First-principles data

amorphous In-Ga mixed oxide with a molar In-to-Ga ratio of 1:1, O atom (neighbours Ga at 1.90 Å (which has 4 O), Ga at 1.94 Å (4 O), Ga at 2.03 Å (6 O), In at 2.38 Å (6 O); 3.9 Å from the defect) at an O vacancy (charge +2; the missing O was bonded to 3 Ga; nearest metals Ga at 2.2 Å, Ga at 2.2 Å, Ga at 2.8 Å, Ga at 2.9 Å and Ga at 3.5 Å) / r²SCAN (remark: such values missed their lab check; a learned potential made the glass) / quadrupole coupling C_Q of ¹⁷O 3.32 MHz / field-gradient asymmetry η 0.49
amorphous In-Ga mixed oxide with a molar In-to-Ga ratio of 3:1, O atom (bonded to 3 In and 1 Ga at 1.92 to 2.33 Å), non-defective cell, melt-quench realization 6 / LAK on r²SCAN geometries (remark: such values missed their lab check; a learned potential made the glass; the sign means little, as η is near 1) / quadrupole coupling C_Q of ¹⁷O -1.26 MHz
amorphous Ga-Zn oxide (Ga:Zn = 5:1), O atom (neighbours Ga at 1.94 Å (which has 3 O), Zn at 2.01 Å (4 O), Ga at 2.03 Å (4 O), Ga at 2.05 Å (5 O); 2.3 Å from the defect) at an O vacancy (charge 0; the missing O was bonded to 3 Ga; nearest metals Ga at 1.5 Å, Ga at 1.6 Å, Ga at 2.1 Å, Ga at 3.6 Å and Ga at 3.7 Å) / LAK on r²SCAN geometries (remark: such values missed their lab check; a learned potential made the glass; the sign means little, as η is near 1) / quadrupole coupling C_Q of ¹⁷O -1.87 MHz / field-gradient asymmetry η 0.90
amorphous In-Ga mixed oxide with a molar In-to-Ga ratio of 1:2, O atom (neighbours Ga at 1.82 Å (which has 4 O), Ga at 1.87 Å (4 O), In at 2.15 Å (5 O); 2.58 Å from the defect) at an O vacancy holding one H (charge +1; as H on metal; the missing O was bonded to 2 In and 2 Ga; nearest metals Ga at 1.9 Å, In at 2.1 Å, In at 2.3 Å, Ga at 2.5 Å and Ga at 3.7 Å) / LAK on r²SCAN geometries (remark: such values missed their lab check; a learned potential made the glass; the structure isn't a minimum in HSE06) / quadrupole coupling C_Q of ¹⁷O 5.22 MHz / field-gradient asymmetry η 0.38
amorphous In-Ga oxide (In:Ga = 1:5), O atom (bonded to 3 Ga at 1.88 to 1.90 Å) (the lower in coupling of 2 such), defect-free, quenched sample 7 / LAK on r²SCAN geometries (remark: such values missed their lab check; a learned potential made the glass) / quadrupole coupling C_Q of ¹⁷O 4.67 MHz
amorphous In-Ga-Zn oxide (In:Ga:Zn = 5:1:6), O atom (bonded to 2 In and 2 Zn; 2.84 Å from the defect) at interstitial H (charge +1; as a hydroxyl; nearest metals Zn at 2.4 Å, In at 2.5 Å, In at 2.6 Å, In at 2.7 Å and In at 3.0 Å) / r²SCAN (remark: such values missed their lab check; a learned potential made the glass; the structure isn't a minimum in HSE06) / quadrupole coupling C_Q of ¹⁷O 1.70 MHz / field-gradient asymmetry η 0.19
amorphous Ga-Zn mixed oxide with a molar Ga-to-Zn ratio of 2:1, O atom (bonded to 2 Ga and 1 Zn at 1.81 to 2.06 Å), non-defective cell, melt-quench realization 8 / r²SCAN with semicore states (remark: such values missed their lab check; a learned potential made the glass) / quadrupole coupling C_Q of ¹⁷O 4.94 MHz
In2O3 in the amorphous state, O atom (bonded to 4 In; 3.06 Å from the defect) at an O vacancy holding two H (charge +2; as one H on metal and a hydroxyl; the missing O was bonded to 3 In; nearest metals In at 2.2 Å, In at 2.3 Å, In at 2.4 Å, In at 3.2 Å and In at 3.2 Å) / HSE06 on r²SCAN geometries (remark: such values missed their lab check; a learned potential made the glass) / quadrupole coupling C_Q of ¹⁷O -0.63 MHz
amorphous In-Zn mixed oxide with a molar In-to-Zn ratio of 1:3, O atom (bonded to 2 In and 2 Zn; 3.42 Å from the defect) at an O vacancy with one H 3.5 Å away (charge -1; as H on metal; the missing O was bonded to 1 In and 3 Zn; the metals nearest to the vacant site are Zn at 1.5 Å, Zn at 2.0 Å, Zn at 2.1 Å, In at 2.1 Å and In at 3.5 Å) / HSE06 on r²SCAN geometries (remark: such values missed their lab check; a learned potential made the glass; it may ionize in a larger cell; metals trap two of the electrons, and in HSE06 such forms are almost never as stable as charge +1) / quadrupole coupling C_Q of ¹⁷O -1.58 MHz
amorphous Ga-Zn oxide (Ga:Zn = 1:1), O atom (bonded to 3 Ga; 3.50 Å from the defect) at an O vacancy holding one H (charge -1; as H on metal; the missing O was bonded to 1 Ga and 2 Zn; nearest metals Zn at 1.5 Å, Zn at 2.1 Å, Ga at 2.7 Å, Ga at 2.9 Å and Ga at 3.4 Å) / HSE06 on r²SCAN geometries (remark: such values missed their lab check; a learned potential made the glass; metals trap two of the electrons) / quadrupole coupling C_Q of ¹⁷O 5.52 MHz
amorphous In-Ga-Zn-O (In:Ga:Zn = 1:4:1), O atom (bonded to 1 In and 2 Ga at 1.83 to 2.29 Å), non-defective cell, melt-quench realization 4 / LAK on r²SCAN geometries (remark: such values missed their lab check; a learned potential made the glass; the sign means little, as η is near 1) / quadrupole coupling C_Q of ¹⁷O -5.14 MHz
amorphous In-Ga-Zn oxide (In:Ga:Zn = 10:1:1), O atom (bonded to 4 In; 2.69 Å from the defect) at an O vacancy holding one H (charge -1; as H on metal; the missing O was bonded to 3 In and 1 Ga; nearest metals In at 1.8 Å, Ga at 1.9 Å, In at 2.4 Å, In at 2.8 Å and In at 3.4 Å) / HSE06 on r²SCAN geometries (remark: such values missed their lab check; a learned potential made the glass; it may ionize in a larger cell; metals trap two of the electrons, and in HSE06 such forms are almost never as stable as charge +1; the sign means little, as η is near 1) / quadrupole coupling C_Q of ¹⁷O -2.42 MHz